Calculated properties

compound & symmetry & theory & remark & heat of formation [eV per atom] \\
\hline
PbMgSe2 & P-6m2 & LDA & - & -0.55 \\
NbReS$_{2}$Te$_{2}$ & Pmn2$_{1}$ & PET-OMAD-S (machine-learned potential) & doubtful: it includes the strain energy of another functional's geometry & -0.49 \\
TiWMoC$_{2}$ & R3m & PBEsol & - & -0.28 \\
MgMn4O8 & R-3m & PBE & doubtful: it includes the strain energy of another functional's geometry & -1.80 \\
RuVO$_{4}$ & P-42$_{1}$m & PBE & - & -1.74 \\
LiSbS$_{2}$ & I4$_{1}$/amd & PBEsol & - & -0.72 \\
rhombohedral Cs3 F12 In2 Li2 Rb1 & R3m & rev-vdW-DF2 & doubtful: it includes the strain energy of another functional's geometry & -2.82 \\
In3Cu5O4 & Cm & MACE-MPA-0 (machine-learned potential) & - & -0.55 \\
Ho$_{2}$Cr$_{15}$Ga$_{2}$B$_{3}$ & R-3m & PBE & - & 0.01 \\
CaCo$_{2}$O$_{4}$ & Cmcm & MS2 & doubtful: it includes the strain energy of another functional's geometry & -1.97 \\
Ga$_{3}$As$_{2}$Sb & Cm & r²SCAN+D4 & doubtful: it includes the strain energy of another functional's geometry & -0.34 \\
CsBaI3 & Pm-3m & PET-OMat-S (machine-learned potential) & - & -1.77 \\
PbSnSSe & Pmm2 & PET-OMAD-S (machine-learned potential) & doubtful & -0.49 \\
SnCdSSe & Pmm2 & revPBE & - & -0.40 \\
In$_{5}$SbAs$_{4}$ & I-4m2 & TPSS & doubtful: it includes the strain energy of another functional's geometry & -0.16 \\
MoIrSe$_{4}$ & P2/m & LDA & doubtful: it includes the strain energy of another functional's geometry & -0.13 \\